Relaxed structures from a DFT study of the reaction NH2* + H2O2 → OOH* + NH3 (surface group's replacement) on AlN(10-10), with one NH2 on each top Al and one H on each top N

They can include metastable forms, forms that only their symmetry keeps from distorting, and reference structures, such as a clean host or a free molecule. Many lattices were held, and may come from another functional. Learned potentials proposed many of the starting structures, and made any amorphous part.

A slab (48 Al, 38 H, 60 N and 2 O atoms), relaxed in r2SCAN+rVV10 with the first 72 atoms held:
148
Lattice="10.556 0 0 -4.6852 8.7729 0 0 0 27.5" pbc="T T F"
H 1.182 0.505 6
H 3.919 1.971 6
H 6.657 3.428 6
H -1.161 4.895 6
H 1.577 6.352 6
H 4.315 7.818 6
H 2.739 0.37 6.476
H 5.476 1.83 6.475
H 8.215 3.294 6.476
H 0.396 4.754 6.476
H 3.135 6.218 6.476
H 5.872 7.679 6.476
N 1.778 0.233 6.77
N 4.515 1.695 6.77
N 7.253 3.156 6.77
N -0.566 4.62 6.77
N 2.173 6.081 6.771
N 4.91 7.544 6.77
H 8.093 1.277 7.665
H 0.274 2.738 7.665
H 3.012 4.201 7.665
H 5.75 5.662 7.665
H -2.068 7.125 7.665
H 0.67 8.586 7.665
Al 1.391 0.721 8.49
Al 4.128 2.183 8.49
Al 6.866 3.645 8.49
Al -0.952 5.107 8.49
Al 1.786 6.569 8.49
Al 4.524 8.031 8.49
N 8.298 0.921 8.607
N 0.48 2.384 8.607
N 3.218 3.846 8.607
N 5.956 5.308 8.607
N -1.863 6.77 8.607
N 0.875 8.232 8.607
N 3.023 0.95 9.423
N 5.761 2.412 9.423
N -2.057 3.875 9.423
N 0.681 5.337 9.423
N 3.418 6.799 9.423
N -4.4 8.261 9.423
Al 6.633 0.752 9.457
Al 9.371 2.214 9.457
Al 1.553 3.676 9.457
Al 4.29 5.138 9.457
Al 7.028 6.6 9.457
Al -0.79 8.062 9.457
Al 0.003 0.001 11.213
N 6.924 0.212 11.232
Al 2.741 1.463 11.213
N -0.894 1.674 11.232
Al 5.479 2.925 11.213
N 1.843 3.136 11.232
Al -2.339 4.387 11.213
N 4.581 4.598 11.232
Al 0.398 5.849 11.213
N -3.237 6.06 11.232
Al 3.136 7.311 11.213
N -0.499 7.522 11.232
Al 5.278 0.001 12.131
N 1.648 0.213 12.116
Al 8.016 1.463 12.131
N 4.386 1.676 12.116
Al 0.198 2.925 12.131
N 7.124 3.138 12.116
Al 2.936 4.387 12.131
N -0.694 4.6 12.116
Al 5.673 5.849 12.131
N 2.043 6.062 12.116
Al -2.145 7.311 12.131
N 4.781 7.524 12.116
Al 1.368 0.733 13.905
N 8.297 0.945 13.915
Al 4.107 2.197 13.904
N 0.476 2.406 13.919
Al 6.846 3.657 13.906
N 3.213 3.869 13.921
Al -0.977 5.117 13.902
N 5.952 5.329 13.921
Al 1.766 6.579 13.904
N -1.87 6.792 13.918
Al 4.507 8.044 13.902
N 0.872 8.255 13.918
Al 6.65 0.738 14.81
N 3.014 0.947 14.801
Al -1.169 2.195 14.822
N 5.752 2.409 14.806
Al 1.568 3.653 14.822
N -2.066 3.868 14.807
Al 4.309 5.114 14.826
N 0.67 5.325 14.793
Al -3.514 6.579 14.826
N 3.419 6.79 14.793
Al -0.78 8.046 14.812
N -4.407 8.254 14.805
Al -0.009 0.023 16.582
N 6.941 0.224 16.591
Al 2.732 1.482 16.581
N -0.887 1.681 16.609
Al 5.459 2.936 16.589
N 1.849 3.138 16.62
Al 8.198 4.41 16.584
N 4.579 4.592 16.625
Al 0.366 5.871 16.558
N 7.313 6.062 16.617
Al 3.136 7.344 16.559
N -0.509 7.527 16.596
N 1.659 0.198 17.422
N 4.398 1.633 17.415
N 7.129 3.114 17.425
N -0.688 4.578 17.43
N 2.039 6.062 17.362
N 4.798 7.498 17.434
Al 8.035 1.449 17.534
Al 2.928 4.398 17.524
Al -2.137 7.296 17.54
Al 0.623 8.737 17.502
Al 0.214 2.909 17.552
Al 5.681 5.82 17.566
H 1.857 6.397 18.314
H 1.451 0.512 18.378
H 4.253 1.886 18.401
H 6.988 3.43 18.39
H -0.849 4.976 18.368
H 4.558 7.863 18.368
N 8.368 0.928 19.25
N 0.987 8.313 19.25
N 0.518 2.408 19.28
N 3.074 4.136 19.348
N 5.907 5.32 19.303
N -1.837 6.793 19.266
H 1.955 8.216 19.542
H 9.32 1.093 19.566
H 1.453 2.326 19.658
H 5.713 4.411 19.707
H -2.515 6.141 19.65
H 2.19 4.278 19.83
H 3.744 4.789 19.752
H 0.404 7.669 19.771
H 5.472 1.083 20.015
H 7.751 1.165 20.018
H -0.085 2.705 20.037
H -1.662 7.496 19.976
H 3.532 2.743 20.087
H 5.986 5.986 20.061
O 5.273 2.009 20.362
O 3.82 1.848 20.481

A slab (48 Al, 38 H, 60 N and 2 O atoms), relaxed in r2SCAN+rVV10 with the first 72 atoms held:
148
Lattice="10.556 0 0 -4.6852 8.7729 0 0 0 27.5" pbc="T T F"
H 1.182 0.505 6
H 3.919 1.971 6
H 6.657 3.428 6
H -1.161 4.895 6
H 1.577 6.352 6
H 4.315 7.818 6
H 2.739 0.37 6.476
H 5.476 1.83 6.475
H 8.215 3.294 6.476
H 0.396 4.754 6.476
H 3.135 6.218 6.476
H 5.872 7.679 6.476
N 1.778 0.233 6.77
N 4.515 1.695 6.77
N 7.253 3.156 6.77
N -0.566 4.62 6.77
N 2.173 6.081 6.771
N 4.91 7.544 6.77
H 8.093 1.277 7.665
H 0.274 2.738 7.665
H 3.012 4.201 7.665
H 5.75 5.662 7.665
H -2.068 7.125 7.665
H 0.67 8.586 7.665
Al 1.391 0.721 8.49
Al 4.128 2.183 8.49
Al 6.866 3.645 8.49
Al -0.952 5.107 8.49
Al 1.786 6.569 8.49
Al 4.524 8.031 8.49
N 8.298 0.921 8.607
N 0.48 2.384 8.607
N 3.218 3.846 8.607
N 5.956 5.308 8.607
N -1.863 6.77 8.607
N 0.875 8.232 8.607
N 3.023 0.95 9.423
N 5.761 2.412 9.423
N -2.057 3.875 9.423
N 0.681 5.337 9.423
N 3.418 6.799 9.423
N -4.4 8.261 9.423
Al 6.633 0.752 9.457
Al 9.371 2.214 9.457
Al 1.553 3.676 9.457
Al 4.29 5.138 9.457
Al 7.028 6.6 9.457
Al -0.79 8.062 9.457
Al 0.003 0.001 11.213
N 6.924 0.212 11.232
Al 2.741 1.463 11.213
N -0.894 1.674 11.232
Al 5.479 2.925 11.213
N 1.843 3.136 11.232
Al -2.339 4.387 11.213
N 4.581 4.598 11.232
Al 0.398 5.849 11.213
N -3.237 6.06 11.232
Al 3.136 7.311 11.213
N -0.499 7.522 11.232
Al 5.278 0.001 12.131
N 1.648 0.213 12.116
Al 8.016 1.463 12.131
N 4.386 1.676 12.116
Al 0.198 2.925 12.131
N 7.124 3.138 12.116
Al 2.936 4.387 12.131
N -0.694 4.6 12.116
Al 5.673 5.849 12.131
N 2.043 6.062 12.116
Al -2.145 7.311 12.131
N 4.781 7.524 12.116
Al 1.368 0.734 13.908
N 8.296 0.941 13.916
Al 4.108 2.191 13.909
N 0.472 2.407 13.921
Al 6.849 3.663 13.901
N 3.213 3.867 13.923
Al -0.97 5.118 13.904
N 5.95 5.333 13.922
Al 1.765 6.578 13.904
N -1.869 6.789 13.917
Al 4.505 8.041 13.904
N 0.869 8.253 13.918
Al 6.646 0.741 14.805
N 3.004 0.946 14.8
Al 9.384 2.193 14.82
N 5.766 2.417 14.781
Al 1.571 3.645 14.83
N -2.061 3.87 14.806
Al 4.307 5.112 14.828
N 0.677 5.324 14.803
Al -3.514 6.58 14.822
N 3.414 6.787 14.8
Al -0.787 8.051 14.807
N 6.147 8.253 14.806
Al 0.001 0.026 16.579
N 6.928 0.204 16.594
Al 2.782 1.494 16.615
N 9.655 1.671 16.613
Al 5.438 2.919 16.572
N 1.84 3.134 16.627
Al 8.196 4.405 16.578
N 4.58 4.6 16.628
Al 0.378 5.863 16.569
N -3.238 6.062 16.616
Al 3.131 7.332 16.566
N -0.505 7.513 16.595
Al 5.24 0.058 17.41
N 1.666 0.193 17.422
N 4.412 1.672 17.405
N 7.129 3.112 17.415
N -0.688 4.572 17.433
N 2.051 6.045 17.404
N 4.796 7.508 17.43
Al 8.018 1.437 17.526
Al 0.208 2.892 17.544
Al -2.136 7.299 17.53
Al 2.951 4.343 17.553
Al 5.681 5.824 17.555
H 1.447 0.542 18.364
H 6.97 3.432 18.376
H -0.837 4.932 18.383
H 1.933 6.304 18.383
H 4.574 7.817 18.382
H 5.006 2.164 18.863
N 8.161 0.891 19.282
N 0.488 2.34 19.266
N 5.885 5.395 19.31
N -1.78 6.814 19.279
N 0.762 8.328 19.304
N 3.023 4.105 19.403
H 0.302 7.439 19.529
H -2.411 6.084 19.607
H 1.755 8.353 19.575
H 9.094 0.865 19.681
H 1.403 2.456 19.684
H 5.738 4.479 19.723
O 5.413 2.383 19.782
H 3.726 4.734 19.792
H 4.982 0.276 19.872
H 7.573 1.397 19.942
H 2.144 4.337 19.862
H -0.201 2.498 19.991
H 6.004 6.076 20.047
H -1.844 7.548 19.98
H 3.627 2.738 20.24
O 4.26 2.03 20.607

A slab (48 Al, 38 H, 60 N and 2 O atoms), relaxed in r2SCAN+rVV10 with the first 72 atoms held:
148
Lattice="10.556 0 0 -4.6852 8.7729 0 0 0 27.5" pbc="T T F"
H 1.182 0.505 6
H 3.919 1.971 6
H 6.657 3.428 6
H -1.161 4.895 6
H 1.577 6.352 6
H 4.315 7.818 6
H 2.739 0.37 6.476
H 5.476 1.83 6.475
H 8.215 3.294 6.476
H 0.396 4.754 6.476
H 3.135 6.218 6.476
H 5.872 7.679 6.476
N 1.778 0.233 6.77
N 4.515 1.695 6.77
N 7.253 3.156 6.77
N -0.566 4.62 6.77
N 2.173 6.081 6.771
N 4.91 7.544 6.77
H 8.093 1.277 7.665
H 0.274 2.738 7.665
H 3.012 4.201 7.665
H 5.75 5.662 7.665
H -2.068 7.125 7.665
H 0.67 8.586 7.665
Al 1.391 0.721 8.49
Al 4.128 2.183 8.49
Al 6.866 3.645 8.49
Al -0.952 5.107 8.49
Al 1.786 6.569 8.49
Al 4.524 8.031 8.49
N 8.298 0.921 8.607
N 0.48 2.384 8.607
N 3.218 3.846 8.607
N 5.956 5.308 8.607
N -1.863 6.77 8.607
N 0.875 8.232 8.607
N 3.023 0.95 9.423
N 5.761 2.412 9.423
N -2.057 3.875 9.423
N 0.681 5.337 9.423
N 3.418 6.799 9.423
N -4.4 8.261 9.423
Al 6.633 0.752 9.457
Al 9.371 2.214 9.457
Al 1.553 3.676 9.457
Al 4.29 5.138 9.457
Al 7.028 6.6 9.457
Al -0.79 8.062 9.457
Al 0.003 0.001 11.213
N 6.924 0.212 11.232
Al 2.741 1.463 11.213
N -0.894 1.674 11.232
Al 5.479 2.925 11.213
N 1.843 3.136 11.232
Al -2.339 4.387 11.213
N 4.581 4.598 11.232
Al 0.398 5.849 11.213
N -3.237 6.06 11.232
Al 3.136 7.311 11.213
N -0.499 7.522 11.232
Al 5.278 0.001 12.131
N 1.648 0.213 12.116
Al 8.016 1.463 12.131
N 4.386 1.676 12.116
Al 0.198 2.925 12.131
N 7.124 3.138 12.116
Al 2.936 4.387 12.131
N -0.694 4.6 12.116
Al 5.673 5.849 12.131
N 2.043 6.062 12.116
Al -2.145 7.311 12.131
N 4.781 7.524 12.116
Al 1.368 0.733 13.907
N 8.298 0.942 13.915
Al 4.106 2.195 13.904
N 0.474 2.406 13.92
Al 6.85 3.662 13.901
N 3.212 3.869 13.922
Al -0.973 5.118 13.904
N 5.951 5.331 13.922
Al 1.766 6.579 13.905
N -1.87 6.791 13.917
Al 4.506 8.041 13.904
N 0.869 8.253 13.917
Al 6.65 0.737 14.803
N 3.011 0.947 14.806
Al -1.172 2.193 14.823
N 5.761 2.41 14.782
Al 1.567 3.652 14.824
N -2.061 3.871 14.805
Al 4.308 5.113 14.828
N 0.675 5.329 14.803
Al -3.514 6.579 14.826
N 3.415 6.788 14.802
Al -0.784 8.046 14.808
N -4.408 8.253 14.807
Al -0.006 0.02 16.584
N 6.931 0.204 16.59
Al 2.727 1.494 16.593
N 9.658 1.669 16.61
Al 5.47 2.943 16.56
N 1.833 3.142 16.618
Al 8.199 4.411 16.583
N 4.58 4.595 16.624
Al 0.374 5.864 16.572
N -3.238 6.066 16.615
Al 3.136 7.331 16.571
N -0.504 7.52 16.597
Al 5.274 0.015 17.431
N 1.662 0.193 17.425
N 4.397 1.652 17.368
N 7.139 3.111 17.397
N -0.688 4.577 17.433
N 2.045 6.054 17.409
N 4.796 7.501 17.438
Al 8.022 1.439 17.536
Al 0.2 2.896 17.549
Al 2.943 4.359 17.549
Al -2.139 7.298 17.541
Al 5.686 5.817 17.574
H 1.431 0.559 18.362
H 4.6 2.012 18.351
H 6.939 3.366 18.373
H -0.847 4.941 18.382
H 1.928 6.307 18.391
H 4.568 7.821 18.386
N 8.163 0.894 19.28
N 0.519 2.331 19.253
N 5.905 5.36 19.31
N -1.786 6.798 19.276
N 0.772 8.385 19.315
N 3.076 4.016 19.356
O 5.641 2.411 19.604
H -2.459 6.103 19.603
H 0.339 7.504 19.6
H 1.769 8.441 19.576
H 9.071 0.847 19.729
H 1.427 2.52 19.663
H 5.845 4.402 19.67
H 3.882 4.513 19.737
H 4.998 0.386 19.858
H 7.529 1.429 19.88
H 2.272 4.298 19.91
H -0.179 2.427 19.979
H -1.787 7.523 19.989
H 5.948 6.012 20.081
H 3.859 2.532 20.25
O 4.596 1.936 20.538

A slab (48 Al, 38 H, 60 N and 2 O atoms), relaxed in r2SCAN+rVV10 with the first 72 atoms held:
148
Lattice="10.556 0 0 -4.6852 8.7729 0 0 0 27.5" pbc="T T F"
H 1.182 0.505 6
H 3.919 1.971 6
H 6.657 3.428 6
H -1.161 4.895 6
H 1.577 6.352 6
H 4.315 7.818 6
H 2.739 0.37 6.476
H 5.476 1.83 6.475
H 8.215 3.294 6.476
H 0.396 4.754 6.476
H 3.135 6.218 6.476
H 5.872 7.679 6.476
N 1.778 0.233 6.77
N 4.515 1.695 6.77
N 7.253 3.156 6.77
N -0.566 4.62 6.77
N 2.173 6.081 6.771
N 4.91 7.544 6.77
H 8.093 1.277 7.665
H 0.274 2.738 7.665
H 3.012 4.201 7.665
H 5.75 5.662 7.665
H -2.068 7.125 7.665
H 0.67 8.586 7.665
Al 1.391 0.721 8.49
Al 4.128 2.183 8.49
Al 6.866 3.645 8.49
Al -0.952 5.107 8.49
Al 1.786 6.569 8.49
Al 4.524 8.031 8.49
N 8.298 0.921 8.607
N 0.48 2.384 8.607
N 3.218 3.846 8.607
N 5.956 5.308 8.607
N -1.863 6.77 8.607
N 0.875 8.232 8.607
N 3.023 0.95 9.423
N 5.761 2.412 9.423
N -2.057 3.875 9.423
N 0.681 5.337 9.423
N 3.418 6.799 9.423
N -4.4 8.261 9.423
Al 6.633 0.752 9.457
Al 9.371 2.214 9.457
Al 1.553 3.676 9.457
Al 4.29 5.138 9.457
Al 7.028 6.6 9.457
Al -0.79 8.062 9.457
Al 0.003 0.001 11.213
N 6.924 0.212 11.232
Al 2.741 1.463 11.213
N -0.894 1.674 11.232
Al 5.479 2.925 11.213
N 1.843 3.136 11.232
Al -2.339 4.387 11.213
N 4.581 4.598 11.232
Al 0.398 5.849 11.213
N -3.237 6.06 11.232
Al 3.136 7.311 11.213
N -0.499 7.522 11.232
Al 5.278 0.001 12.131
N 1.648 0.213 12.116
Al 8.016 1.463 12.131
N 4.386 1.676 12.116
Al 0.198 2.925 12.131
N 7.124 3.138 12.116
Al 2.936 4.387 12.131
N -0.694 4.6 12.116
Al 5.673 5.849 12.131
N 2.043 6.062 12.116
Al -2.145 7.311 12.131
N 4.781 7.524 12.116
Al 1.36 0.729 13.889
N 8.287 0.94 13.93
Al 4.109 2.191 13.9
N 0.471 2.408 13.913
Al 6.85 3.656 13.9
N 3.214 3.87 13.92
Al -0.973 5.125 13.907
N 5.956 5.331 13.916
Al 1.763 6.586 13.904
N -1.857 6.799 13.929
Al 4.499 8.043 13.903
N 0.875 8.257 13.927
N 3.003 0.931 14.759
Al -1.173 2.196 14.818
N 5.766 2.4 14.783
Al 1.558 3.666 14.808
N -2.063 3.871 14.805
Al 4.312 5.12 14.815
N 0.669 5.343 14.812
Al -3.506 6.581 14.818
N 3.408 6.793 14.804
N 6.147 8.251 14.793
Al 6.643 0.721 14.853
Al -0.758 8.05 14.855
Al 2.682 1.469 16.505
Al 5.476 2.93 16.548
Al 10.535 0.018 16.563
N -0.883 1.685 16.602
N 1.829 3.132 16.585
Al -2.347 4.413 16.579
N 4.613 4.592 16.598
Al 0.385 5.904 16.588
N -3.226 6.066 16.611
Al 3.123 7.333 16.578
N 6.918 0.211 16.674
N -0.461 7.578 16.674
N 4.316 1.68 17.292
N 1.643 0.194 17.402
N 7.146 3.112 17.414
N -0.683 4.592 17.434
N 2.086 5.991 17.396
N 4.795 7.492 17.41
Al 0.216 2.92 17.531
Al 2.977 4.316 17.493
Al 5.689 5.837 17.532
Al -2.124 7.312 17.528
Al 8.06 1.434 17.561
Al 5.328 0.131 17.753
H 4.101 2.09 18.204
H 1.434 0.546 18.344
H 4.562 7.9 18.334
H 6.934 3.313 18.393
H -0.887 4.947 18.378
H 1.987 6.237 18.376
N 8.519 0.825 19.226
O 5.885 1.298 19.266
N 0.582 2.448 19.26
N 3.335 3.844 19.255
N 5.83 5.493 19.325
N -1.919 6.758 19.276
H 0.222 6.764 19.443
N 0.714 7.659 19.403
H 9.45 1.041 19.567
H 1.534 2.398 19.597
H 4.1 4.444 19.58
H -2.747 6.23 19.552
H 1.676 7.602 19.731
H 6.188 4.686 19.817
H 4.288 2.241 19.923
H 2.572 3.952 19.915
H 7.832 0.97 19.958
H -0.018 2.679 20.041
H 5.649 6.222 20.003
H -1.805 7.467 19.994
O 4.668 1.344 20.109
H 0.251 8.266 20.086

A slab (48 Al, 38 H, 60 N and 2 O atoms), relaxed in r2SCAN+rVV10 with the first 72 atoms held:
148
Lattice="10.556 0 0 -4.6852 8.7729 0 0 0 27.5" pbc="T T F"
H 1.182 0.505 6
H 3.919 1.971 6
H 6.657 3.428 6
H -1.161 4.895 6
H 1.577 6.352 6
H 4.315 7.818 6
H 2.739 0.37 6.476
H 5.476 1.83 6.475
H 8.215 3.294 6.476
H 0.396 4.754 6.476
H 3.135 6.218 6.476
H 5.872 7.679 6.476
N 1.778 0.233 6.77
N 4.515 1.695 6.77
N 7.253 3.156 6.77
N -0.566 4.62 6.77
N 2.173 6.081 6.771
N 4.91 7.544 6.77
H 8.093 1.277 7.665
H 0.274 2.738 7.665
H 3.012 4.201 7.665
H 5.75 5.662 7.665
H -2.068 7.125 7.665
H 0.67 8.586 7.665
Al 1.391 0.721 8.49
Al 4.128 2.183 8.49
Al 6.866 3.645 8.49
Al -0.952 5.107 8.49
Al 1.786 6.569 8.49
Al 4.524 8.031 8.49
N 8.298 0.921 8.607
N 0.48 2.384 8.607
N 3.218 3.846 8.607
N 5.956 5.308 8.607
N -1.863 6.77 8.607
N 0.875 8.232 8.607
N 3.023 0.95 9.423
N 5.761 2.412 9.423
N -2.057 3.875 9.423
N 0.681 5.337 9.423
N 3.418 6.799 9.423
N -4.4 8.261 9.423
Al 6.633 0.752 9.457
Al 9.371 2.214 9.457
Al 1.553 3.676 9.457
Al 4.29 5.138 9.457
Al 7.028 6.6 9.457
Al -0.79 8.062 9.457
Al 0.003 0.001 11.213
N 6.924 0.212 11.232
Al 2.741 1.463 11.213
N -0.894 1.674 11.232
Al 5.479 2.925 11.213
N 1.843 3.136 11.232
Al -2.339 4.387 11.213
N 4.581 4.598 11.232
Al 0.398 5.849 11.213
N -3.237 6.06 11.232
Al 3.136 7.311 11.213
N -0.499 7.522 11.232
Al 5.278 0.001 12.131
N 1.648 0.213 12.116
Al 8.016 1.463 12.131
N 4.386 1.676 12.116
Al 0.198 2.925 12.131
N 7.124 3.138 12.116
Al 2.936 4.387 12.131
N -0.694 4.6 12.116
Al 5.673 5.849 12.131
N 2.043 6.062 12.116
Al -2.145 7.311 12.131
N 4.781 7.524 12.116
Al 1.369 0.733 13.905
N 8.297 0.945 13.916
Al 4.108 2.196 13.904
N 0.476 2.406 13.919
Al 6.846 3.657 13.906
N 3.214 3.869 13.921
Al -0.977 5.117 13.902
N 5.952 5.329 13.921
Al 1.767 6.579 13.904
N -1.87 6.791 13.918
Al 4.507 8.044 13.902
N 0.872 8.255 13.918
Al 6.65 0.737 14.811
N 3.014 0.946 14.8
Al -1.168 2.194 14.822
N 5.753 2.408 14.806
Al 1.568 3.653 14.822
N -2.065 3.868 14.808
Al 4.31 5.113 14.826
N 0.67 5.324 14.792
Al -3.514 6.578 14.826
N 3.419 6.789 14.793
Al -0.779 8.045 14.811
N -4.406 8.254 14.805
Al -0.008 0.021 16.581
N 6.941 0.223 16.591
Al 2.732 1.481 16.579
N -0.886 1.68 16.61
Al 5.461 2.934 16.589
N 1.851 3.137 16.618
Al 8.199 4.408 16.585
N 4.582 4.59 16.625
Al 0.365 5.871 16.557
N 7.315 6.06 16.617
Al 3.137 7.343 16.558
N -0.509 7.526 16.595
N 1.659 0.197 17.421
N 4.399 1.631 17.413
N 7.131 3.111 17.427
N -0.688 4.577 17.43
N 2.04 6.061 17.361
N 4.799 7.496 17.432
Al 8.037 1.445 17.536
Al 2.93 4.397 17.522
Al -2.137 7.296 17.54
Al 0.623 8.735 17.501
Al 0.216 2.908 17.55
Al 5.683 5.818 17.566
H 1.859 6.39 18.314
H 1.453 0.515 18.376
H 4.252 1.884 18.4
H 6.987 3.429 18.391
H -0.844 4.971 18.369
H 4.558 7.862 18.366
N 8.373 0.912 19.249
N 0.519 2.409 19.279
N 3.075 4.14 19.347
N 5.907 5.319 19.304
N -1.837 6.797 19.269
N 0.978 8.311 19.252
H 1.942 8.193 19.548
H 9.323 1.085 19.57
H 1.454 2.346 19.661
H 5.71 4.411 19.71
H 3.752 4.789 19.745
H -2.504 6.131 19.65
H 2.194 4.291 19.832
H 0.382 7.665 19.757
H 5.474 1.075 20.012
H 7.751 1.139 20.016
H -0.093 2.698 20.032
H -1.686 7.507 19.979
H 3.534 2.74 20.085
H 5.995 5.987 20.058
O 5.274 2.004 20.355
O 3.821 1.843 20.473

A slab (48 Al, 38 H, 60 N and 2 O atoms), relaxed in r2SCAN+rVV10 with the first 72 atoms held:
148
Lattice="10.556 0 0 -4.6852 8.7729 0 0 0 27.5" pbc="T T F"
H 1.182 0.505 6
H 3.919 1.971 6
H 6.657 3.428 6
H -1.161 4.895 6
H 1.577 6.352 6
H 4.315 7.818 6
H 2.739 0.37 6.476
H 5.476 1.83 6.475
H 8.215 3.294 6.476
H 0.396 4.754 6.476
H 3.135 6.218 6.476
H 5.872 7.679 6.476
N 1.778 0.233 6.77
N 4.515 1.695 6.77
N 7.253 3.156 6.77
N -0.566 4.62 6.77
N 2.173 6.081 6.771
N 4.91 7.544 6.77
H 8.093 1.277 7.665
H 0.274 2.738 7.665
H 3.012 4.201 7.665
H 5.75 5.662 7.665
H -2.068 7.125 7.665
H 0.67 8.586 7.665
Al 1.391 0.721 8.49
Al 4.128 2.183 8.49
Al 6.866 3.645 8.49
Al -0.952 5.107 8.49
Al 1.786 6.569 8.49
Al 4.524 8.031 8.49
N 8.298 0.921 8.607
N 0.48 2.384 8.607
N 3.218 3.846 8.607
N 5.956 5.308 8.607
N -1.863 6.77 8.607
N 0.875 8.232 8.607
N 3.023 0.95 9.423
N 5.761 2.412 9.423
N -2.057 3.875 9.423
N 0.681 5.337 9.423
N 3.418 6.799 9.423
N -4.4 8.261 9.423
Al 6.633 0.752 9.457
Al 9.371 2.214 9.457
Al 1.553 3.676 9.457
Al 4.29 5.138 9.457
Al 7.028 6.6 9.457
Al -0.79 8.062 9.457
Al 0.003 0.001 11.213
N 6.924 0.212 11.232
Al 2.741 1.463 11.213
N -0.894 1.674 11.232
Al 5.479 2.925 11.213
N 1.843 3.136 11.232
Al -2.339 4.387 11.213
N 4.581 4.598 11.232
Al 0.398 5.849 11.213
N -3.237 6.06 11.232
Al 3.136 7.311 11.213
N -0.499 7.522 11.232
Al 5.278 0.001 12.131
N 1.648 0.213 12.116
Al 8.016 1.463 12.131
N 4.386 1.676 12.116
Al 0.198 2.925 12.131
N 7.124 3.138 12.116
Al 2.936 4.387 12.131
N -0.694 4.6 12.116
Al 5.673 5.849 12.131
N 2.043 6.062 12.116
Al -2.145 7.311 12.131
N 4.781 7.524 12.116
Al 1.371 0.732 13.906
N 8.296 0.943 13.915
Al 4.106 2.196 13.904
N 0.478 2.406 13.916
Al 6.846 3.657 13.904
N 3.213 3.869 13.918
Al -0.974 5.119 13.903
N 5.952 5.329 13.921
Al 1.765 6.581 13.903
N -1.869 6.792 13.921
Al 4.506 8.041 13.904
N 0.869 8.254 13.918
Al 6.648 0.735 14.812
N 3.016 0.947 14.805
Al -1.167 2.192 14.817
N 5.753 2.407 14.799
Al 1.568 3.655 14.82
N -2.063 3.867 14.804
Al 4.305 5.115 14.823
N 0.672 5.33 14.8
Al -3.512 6.575 14.827
N 3.413 6.79 14.797
Al -0.779 8.046 14.818
N -4.404 8.25 14.804
Al -0.002 0.019 16.579
N 6.929 0.218 16.594
Al 2.725 1.488 16.583
N -0.883 1.674 16.598
Al 5.467 2.945 16.575
N 1.845 3.142 16.608
Al 8.2 4.399 16.58
N 4.579 4.595 16.616
Al 0.373 5.876 16.569
N 7.318 6.053 16.623
Al 3.126 7.339 16.566
N -0.508 7.531 16.609
N 1.665 0.192 17.43
N 4.394 1.66 17.419
N 7.137 3.1 17.416
N -0.687 4.58 17.424
N 2.041 6.056 17.402
N 4.792 7.499 17.419
Al 8.045 1.435 17.533
Al 0.212 2.901 17.541
Al 2.934 4.386 17.542
Al 0.613 8.757 17.514
Al 5.682 5.822 17.552
Al -2.142 7.293 17.55
H 1.431 0.575 18.362
H 4.294 1.938 18.405
H 6.953 3.424 18.373
H -0.815 4.926 18.38
H 1.872 6.402 18.352
H 4.562 7.829 18.366
N 8.345 0.893 19.248
N 0.55 2.358 19.25
N 3.107 4.158 19.332
N 5.87 5.274 19.309
N -1.857 6.818 19.291
N 0.885 8.417 19.301
H 9.304 0.867 19.575
H 1.408 2.746 19.632
H 1.849 8.371 19.627
H 4.919 5.14 19.669
H -2.235 5.97 19.692
H 0.328 7.693 19.744
H 3.595 3.423 19.834
H 6.329 5.94 19.924
H 7.788 1.333 19.976
H -0.162 2.427 19.966
H 2.472 4.616 19.973
H -1.86 7.517 20.025
H 5.193 1.133 20.097
H 6.044 3.592 20.145
O 4.919 2.047 20.449
O 6.219 2.705 20.562
